First-principles data

At the r²SCAN shifted to the HSE06 gap level, InTl2KF6 in I4/m, #87 shows an energy at which direct absorption first reaches 1 per micrometre of 5.47 eV, a calculated absorption onset energy minus bandgap of 0.29 eV, an energy at which direct absorption first reaches 10 per micrometre of 5.59 eV, an absorption coefficient at 589 nm from direct transitions of 0.00 per μm and an ideal solar cell efficiency for a 0.5 μm thick absorber with direct absorption only of 0.0 %.
According to r²SCAN+U shifted to the HSE06 gap, Pa2FeGeO8 in Cmmm, #65 has an energy at which direct absorption first reaches 1 per micrometre of 3.34 eV, a calculated absorption onset energy minus bandgap of 0.13 eV, an energy at which direct absorption first reaches 10 per micrometre of 4.60 eV, an absorption coefficient at 589 nm from direct transitions of 0.00 per μm and an ideal solar cell efficiency for a 0.5 μm thick absorber with direct absorption only of 1.5 %.
At the r²SCAN+rVV10 shifted to the HSE06 gap level, C10H28Cl4P4Si in P-1, #2 shows an energy at which direct absorption first reaches 1 per micrometre of 4.71 eV, a calculated absorption onset energy minus bandgap of 0.18 eV, an energy at which direct absorption first reaches 10 per micrometre of 5.74 eV, an absorption coefficient at 589 nm from direct transitions of 0.00 per μm and an ideal solar cell efficiency for a 0.5 μm thick absorber with direct absorption only of 0.0 %.
At the r²SCAN shifted to the HSE06 gap level, BaLi2SiS4 in I-42m, #121 shows an energy at which direct absorption first reaches 1 per micrometre of 4.81 eV, a calculated absorption onset energy minus bandgap of 1.11 eV, an energy at which direct absorption first reaches 10 per micrometre of 4.98 eV, an absorption coefficient at 589 nm from direct transitions of 0.00 per μm and an ideal solar cell efficiency for a 0.5 μm thick absorber with direct absorption only of 0.0 %.
According to r²SCAN shifted to the HSE06 gap, Y2MgPdO6 in P21/c has an energy at which direct absorption first reaches 1 per micrometre of 3.63 eV, a calculated absorption onset energy minus bandgap of 0.15 eV, an energy at which direct absorption first reaches 10 per micrometre of 3.93 eV, an absorption coefficient at 589 nm from direct transitions of 0.00 per μm and an ideal solar cell efficiency for a 0.5 μm thick absorber with direct absorption only of 0.9 %.
At the r²SCAN shifted to the HSE06 gap level, PbTiP2O8 in C2/c, #15 shows an energy at which direct absorption first reaches 1 per micrometre of 4.37 eV, a calculated absorption onset energy minus bandgap of 0.12 eV, an energy at which direct absorption first reaches 10 per micrometre of 4.65 eV, an absorption coefficient at 589 nm from direct transitions of 0.00 per μm and an ideal solar cell efficiency for a 0.5 μm thick absorber with direct absorption only of 0.0 %.
At the r²SCAN shifted to the HSE06 gap level, Zn2K4Rb2O5 in C2/m, #12 shows an energy at which direct absorption first reaches 1 per micrometre of 3.03 eV, a calculated absorption onset energy minus bandgap of 0.07 eV, an energy at which direct absorption first reaches 10 per micrometre of 4.16 eV, an absorption coefficient at 589 nm from direct transitions of 0.00 per μm and an ideal solar cell efficiency for a 0.5 μm thick absorber with direct absorption only of 4.1 %.
According to r²SCAN shifted to the HSE06 gap, GaSbO4 in I4_1md, #109 has an energy at which direct absorption first reaches 1 per micrometre of 3.50 eV, a calculated absorption onset energy minus bandgap of 0.66 eV, an energy at which direct absorption first reaches 10 per micrometre of 5.21 eV, an absorption coefficient at 589 nm from direct transitions of 0.00 per μm and an ideal solar cell efficiency for a 0.5 μm thick absorber with direct absorption only of 1.1 %.
At the r²SCAN shifted to the HSE06 gap level, TaSn6OF15 in Cc, #9 shows an energy at which direct absorption first reaches 1 per micrometre of 4.81 eV, a calculated absorption onset energy minus bandgap of 0.03 eV, an energy at which direct absorption first reaches 10 per micrometre of 5.19 eV, an absorption coefficient at 589 nm from direct transitions of 0.00 per μm and an ideal solar cell efficiency for a 0.5 μm thick absorber with direct absorption only of 0.0 %.
According to r²SCAN+U shifted to the HSE06 gap, Ca2FeB2O6 in P-1, #2 has an energy at which direct absorption first reaches 1 per micrometre of 4.98 eV, a calculated absorption onset energy minus bandgap of 1.10 eV, an energy at which direct absorption first reaches 10 per micrometre of 5.91 eV, an absorption coefficient at 589 nm from direct transitions of 0.00 per μm and an ideal solar cell efficiency for a 0.5 μm thick absorber with direct absorption only of 0.0 %.
According to r²SCAN+rVV10 shifted to the HSE06 gap, C10H8Cl2CuN2 in P-1, #2 has an energy at which direct absorption first reaches 1 per micrometre of 3.84 eV, a calculated absorption onset energy minus bandgap of 0.57 eV, an energy at which direct absorption first reaches 10 per micrometre of 4.54 eV, an absorption coefficient at 589 nm from direct transitions of 0.00 per μm and an ideal solar cell efficiency for a 0.5 μm thick absorber with direct absorption only of 0.5 %.
At the r²SCAN+rVV10 shifted to the HSE06 gap level, MgSrI4 in P2/m, #10 shows an energy at which direct absorption first reaches 1 per micrometre of 4.22 eV, a calculated absorption onset energy minus bandgap of 0.25 eV, an energy at which direct absorption first reaches 10 per micrometre of 5.02 eV, an absorption coefficient at 589 nm from direct transitions of 0.00 per μm and an ideal solar cell efficiency for a 0.5 μm thick absorber with direct absorption only of 0.0 %.
At the r²SCAN shifted to the HSE06 gap level, mullite-type Al8O18B4 shows an energy at which direct absorption first reaches 1 per micrometre of 7.48 eV, a calculated absorption onset energy minus bandgap of 1.29 eV, an energy at which direct absorption first reaches 10 per micrometre of 8.90 eV, an absorption coefficient at 589 nm from direct transitions of 0.00 per μm and an ideal solar cell efficiency for a 0.5 μm thick absorber with direct absorption only of 0.0 %.
At the r²SCAN+rVV10 shifted to the HSE06 gap level, ScCsGeBr6 in P312, #149 shows an energy at which direct absorption first reaches 1 per micrometre of 3.87 eV, a calculated absorption onset energy minus bandgap of 0.02 eV, an energy at which direct absorption first reaches 10 per micrometre of 3.87 eV, an absorption coefficient at 589 nm from direct transitions of 0.00 per μm and an ideal solar cell efficiency for a 0.5 μm thick absorber with direct absorption only of 0.1 %.
According to r²SCAN+U+rVV10 shifted to the HSE06 gap, Ta2MnF12 in P-1, #2 has an energy at which direct absorption first reaches 1 per micrometre of 5.53 eV, a calculated absorption onset energy minus bandgap of 0.06 eV, an energy at which direct absorption first reaches 10 per micrometre of 5.70 eV, an absorption coefficient at 589 nm from direct transitions of 0.00 per μm and an ideal solar cell efficiency for a 0.5 μm thick absorber with direct absorption only of 0.0 %.
At the r²SCAN shifted to the HSE06 gap level, GaH2P3O10 in P2_1/c, #14 shows an energy at which direct absorption first reaches 1 per micrometre of 8.02 eV, a calculated absorption onset energy minus bandgap of 0.63 eV, an energy at which direct absorption first reaches 10 per micrometre of 8.84 eV, an absorption coefficient at 589 nm from direct transitions of 0.00 per μm and an ideal solar cell efficiency for a 0.5 μm thick absorber with direct absorption only of 0.0 %.
At the r²SCAN shifted to the HSE06 gap level, PtNa2F6 in P4_2/mnm, #136 shows an energy at which direct absorption first reaches 1 per micrometre of 5.10 eV, a calculated absorption onset energy minus bandgap of 0.17 eV, an energy at which direct absorption first reaches 10 per micrometre of 7.47 eV, an absorption coefficient at 589 nm from direct transitions of 0.00 per μm and an ideal solar cell efficiency for a 0.5 μm thick absorber with direct absorption only of 0.0 %.
According to r²SCAN shifted to the HSE06 gap, Rb2SrCaF6 in P21/c has an energy at which direct absorption first reaches 1 per micrometre of 8.63 eV, a calculated absorption onset energy minus bandgap of 0.08 eV, an energy at which direct absorption first reaches 10 per micrometre of 9.42 eV, an absorption coefficient at 589 nm from direct transitions of 0.00 per μm and an ideal solar cell efficiency for a 0.5 μm thick absorber with direct absorption only of 0.0 %.
At the r²SCAN+rVV10 shifted to the HSE06 gap level, HfTl2I2Br4 in C2/m, #12 shows an energy at which direct absorption first reaches 1 per micrometre of 3.60 eV, a calculated absorption onset energy minus bandgap of 0.09 eV, an energy at which direct absorption first reaches 10 per micrometre of 3.86 eV, an absorption coefficient at 589 nm from direct transitions of 0.00 per μm and an ideal solar cell efficiency for a 0.5 μm thick absorber with direct absorption only of 0.9 %.
According to r²SCAN+rVV10 shifted to the HSE06 gap, AlBiSCl4 in I-4, #82 has an energy at which direct absorption first reaches 1 per micrometre of 3.85 eV, a calculated absorption onset energy minus bandgap of 0.07 eV, an energy at which direct absorption first reaches 10 per micrometre of 4.39 eV, an absorption coefficient at 589 nm from direct transitions of 0.00 per μm and an ideal solar cell efficiency for a 0.5 μm thick absorber with direct absorption only of 0.2 %.
At the r²SCAN shifted to the HSE06 gap level, RbLiNd2Mo4O16 in C2/c (remark: 4f levels left out) shows an energy at which direct absorption first reaches 1 per micrometre of 4.92 eV, a calculated absorption onset energy minus bandgap of 0.12 eV, an energy at which direct absorption first reaches 10 per micrometre of 5.11 eV, an absorption coefficient at 589 nm from direct transitions of 0.00 per μm and an ideal solar cell efficiency for a 0.5 μm thick absorber with direct absorption only of 0.0 %.
According to r²SCAN+rVV10 shifted to the HSE06 gap, C28H28CoN2O6 in P-1, #2 has an energy at which direct absorption first reaches 1 per micrometre of 3.25 eV, a calculated absorption onset energy minus bandgap of 0.38 eV, an energy at which direct absorption first reaches 10 per micrometre of 3.42 eV, an absorption coefficient at 589 nm from direct transitions of 0.00 per μm and an ideal solar cell efficiency for a 0.5 μm thick absorber with direct absorption only of 2.8 %.
At the r²SCAN shifted to the HSE06 gap level, PtLi2F6 in P4_2/mnm, #136 shows an energy at which direct absorption first reaches 1 per micrometre of 5.01 eV, a calculated absorption onset energy minus bandgap of 0.21 eV, an energy at which direct absorption first reaches 10 per micrometre of 5.26 eV, an absorption coefficient at 589 nm from direct transitions of 0.00 per μm and an ideal solar cell efficiency for a 0.5 μm thick absorber with direct absorption only of 0.0 %.
According to r²SCAN+rVV10 shifted to the HSE06 gap, Li2Cs2TeSe in P4mm, #99 has an energy at which direct absorption first reaches 1 per micrometre of 3.12 eV, a calculated absorption onset energy minus bandgap of 0.03 eV, an energy at which direct absorption first reaches 10 per micrometre of 4.00 eV, an absorption coefficient at 589 nm from direct transitions of 0.00 per μm and an ideal solar cell efficiency for a 0.5 μm thick absorber with direct absorption only of 2.9 %.
According to r²SCAN+rVV10 shifted to the HSE06 gap, C11H14N2O6S in P2_1, #4 has an energy at which direct absorption first reaches 1 per micrometre of 4.74 eV, a calculated absorption onset energy minus bandgap of 0.00 eV, an energy at which direct absorption first reaches 10 per micrometre of 4.79 eV, an absorption coefficient at 589 nm from direct transitions of 0.00 per μm and an ideal solar cell efficiency for a 0.5 μm thick absorber with direct absorption only of 0.0 %.
At the r²SCAN+rVV10 shifted to the HSE06 gap level, CH4LiN3 in P2_1/c, #14 shows an energy at which direct absorption first reaches 1 per micrometre of 6.06 eV, a calculated absorption onset energy minus bandgap of 0.25 eV, an energy at which direct absorption first reaches 10 per micrometre of 6.45 eV, an absorption coefficient at 589 nm from direct transitions of 0.00 per μm and an ideal solar cell efficiency for a 0.5 μm thick absorber with direct absorption only of 0.0 %.
At the r²SCAN+rVV10 shifted to the HSE06 gap level, CuRb3Te2 in R-3c, #167 shows an energy at which direct absorption first reaches 1 per micrometre of 3.57 eV, a calculated absorption onset energy minus bandgap of 0.77 eV, an energy at which direct absorption first reaches 10 per micrometre of 3.79 eV, an absorption coefficient at 589 nm from direct transitions of 0.00 per μm and an ideal solar cell efficiency for a 0.5 μm thick absorber with direct absorption only of 1.4 %.
According to r²SCAN shifted to the HSE06 gap, Al2CaS4 in Fddd, #70 has an energy at which direct absorption first reaches 1 per micrometre of 5.12 eV, a calculated absorption onset energy minus bandgap of 0.54 eV, an energy at which direct absorption first reaches 10 per micrometre of 5.58 eV, an absorption coefficient at 589 nm from direct transitions of 0.00 per μm and an ideal solar cell efficiency for a 0.5 μm thick absorber with direct absorption only of 0.0 %.
According to r²SCAN shifted to the HSE06 gap, CuNa2F4 in P2_1/c, #14 has an energy at which direct absorption first reaches 1 per micrometre of 5.03 eV, a calculated absorption onset energy minus bandgap of 0.07 eV, an energy at which direct absorption first reaches 10 per micrometre of 7.80 eV, an absorption coefficient at 589 nm from direct transitions of 0.00 per μm and an ideal solar cell efficiency for a 0.5 μm thick absorber with direct absorption only of 0.0 %.
At the r²SCAN+U shifted to the HSE06 gap level, Mn2DyO5 in Pbam, #55 (remark: 4f levels left out) shows an energy at which direct absorption first reaches 1 per micrometre of 3.39 eV, a calculated absorption onset energy minus bandgap of 0.32 eV, an energy at which direct absorption first reaches 10 per micrometre of 3.70 eV, an absorption coefficient at 589 nm from direct transitions of 0.00 per μm and an ideal solar cell efficiency for a 0.5 μm thick absorber with direct absorption only of 2.1 %.
At the r²SCAN shifted to the HSE06 gap level, βII-ZnLi2SiO4 shows an energy at which direct absorption first reaches 1 per micrometre of 6.29 eV, a calculated absorption onset energy minus bandgap of 0.41 eV, an energy at which direct absorption first reaches 10 per micrometre of 6.81 eV, an absorption coefficient at 589 nm from direct transitions of 0.00 per μm and an ideal solar cell efficiency for a 0.5 μm thick absorber with direct absorption only of 0.0 %.
At the r²SCAN+rVV10 shifted to the HSE06 gap level, Na2KSbBr6 in R3, #146 shows an energy at which direct absorption first reaches 1 per micrometre of 4.02 eV, a calculated absorption onset energy minus bandgap of 0.03 eV, an energy at which direct absorption first reaches 10 per micrometre of 4.02 eV, an absorption coefficient at 589 nm from direct transitions of 0.00 per μm and an ideal solar cell efficiency for a 0.5 μm thick absorber with direct absorption only of 0.0 %.